Calculated properties

r2SCAN meta-GGA predicts that VMnCuO<sub>5</sub> (C2/c) has a formation enthalpy of -1.91 eV per atom. r²SCAN+rVV10 predicts that PtLaTe (P6<sub>3</sub>/mmc) has a formation enthalpy of -1.32 eV per atom. DFT (PBE) predicts that NiGeP<sub>2</sub> (P-1) has a formation enthalpy of -0.25 eV per atom. DFT (PBEsol) predicts that Be<sub>3</sub>Ni<sub>5</sub> (P4/mmm) has a formation enthalpy of -0.36 eV per atom. r2SCAN meta-GGA gives Be<sub>3</sub>Eu<sub>4</sub>Ge<sub>3</sub>F<sub>2</sub> (R3m) a formation enthalpy of -1.42 eV per atom. r2SCAN meta-GGA gives K<sub>4</sub>CO<sub>5</sub> (P-1) a formation enthalpy of -1.59 eV per atom. DFT (PBE) gives GaGdEu<sub>2</sub>S<sub>5</sub> (P-1) a formation enthalpy of -1.73 eV per atom. DFT (PBE) predicts that NaSiB (P4/nmm) has a formation enthalpy of 0.33 eV per atom.